{"compound": "hydroxylated bixbyite In2O3(111) with 3.4 bridging OH/nm²", "system": "reaction OH* + AcOH → OAc* + H2O (surface group's replacement), 1.78 nm² cell", "method": "RPBE//r2SCAN+rVV10", "remark": "not checked against measurements; the product isn't quite the equation's", "reaction energy from separated reactants to separated products [eV]": -0.36, "reaction energy excluding product desorption (separated reactants to adsorbed products) [eV]": -0.35, "E_des (product) [eV]": 0.00}
{"compound": "amorphous oxide with a metal composition of In:Ga:Zn = 1:2:1", "system": "Zn atom (neighbours O at 1.85, 1.88, 2.13 and 2.25 Å; nearest metal Ga at 3.03 Å; 2.21 Å from the defect) at an O vacancy (charge +2; the missing O was bonded to 2 Ga and 2 Zn; nearest metals Ga at 2.1 Å, Zn at 2.2 Å, Zn at 2.5 Å, Ga at 2.6 Å and Ga at 3.4 Å)", "method": "r²SCAN", "remark": "such values missed their lab check; a learned potential made the glass; the sign means little, as η is near 1", "⁶⁷Zn quadrupole coupling constant (C_Q) [MHz]": 47.1, "quadrupole asymmetry parameter η": 0.97}
{"compound": "Mo segregant at the O-terminated Ir(111)/SiO2(0001) coincidence interface (SiO2 as α-quartz)", "system": "one solute atom per 0.83 nm², matched at 13:4 surface cells, rotated by 13.9°, SiO2 strained by -0.4% and -0.4%", "method": "GGA-PBEsol", "remark": "not checked against measurements; an idealized interface, with no sites tried inside the SiO2; the partner has distorted", "solute segregation energy to the lowest-energy site from a substitutional site in bulk Ir (negative if bound) [eV]": -1.20}
{"compound": "TaN(001)/amorphous Al2O3/TaN(001)", "system": "O atom (bonded to 3 Al at 1.74 to 1.90 Å; 3.6 Å into the amorphous Al2O3 from the electrode's outer plane) in a stack", "method": "LAK ΔSCF on r2SCAN geometries", "remark": "atoms' shifts narrowly missed their lab check; one small model of the interface; the stack has a lower, rebuilt form; the oxide's binding energies are probably too high", "O 1s CEBE (zero at EF, scale calibrated to one measured line) [eV]": 532.38}